NaCuIn2I8 in P3m1, trigonal, 1/1 SL
functional: PBE+D3(BJ)
density of states N(E) averaged over approximately EF ± 0.4 eV: 0.747 states/eV per atom
DOS spin polarization near EF: -3.67 %
largest atomic spin magnetic moment: 0.098 μB

Ba2TaSnO6 in P4/mmm, tetragonal, 1/1 SL
functional: GGA-PBEsol
remark: doubtful
density of states N(E) averaged over approximately EF ± 0.4 eV: 0.132 states/eV per atom

HfZr3N4 in Cmmm, orthorhombic
functional: rSCAN
density of states N(E) averaged over approximately EF ± 0.4 eV: 0.318 states/eV per atom

Hf2S2TeSe in P3m1, trigonal, 1/1 SL
functional: PBE+D3(BJ)
density of states N(E) averaged over approximately EF ± 0.4 eV: 0.174 states/eV per atom

Pt2SeSTe2 in P3m1, 1 + 1 superlattice
functional: GGA-PBE
density of states N(E) averaged over approximately EF ± 0.4 eV: 0.288 states/eV per atom

PtPdSi2 in P21/m, monoclinic
functional: LDA (VWN)
density of states N(E) averaged over approximately EF ± 0.4 eV: 0.262 states/eV per atom

PtCd2Zn in Pmm2, orthorhombic
functional: r²SCAN
density of states N(E) averaged over approximately EF ± 0.4 eV: 0.315 states/eV per atom

Au2AgIn in Pmm2, orthorhombic
functional: GGA-PBE
density of states N(E) averaged over approximately EF ± 0.4 eV: 0.260 states/eV per atom